Simulation summary

Crystal, Symmetry, System, Theory, Energy relative to the unstrained cell [meV/atom], "Uniaxial stress, positive in tension [GPa]"
TiSi3C4, P3m1, -3% uniaxial strain along [11-20], LDA, 12.33, -12.36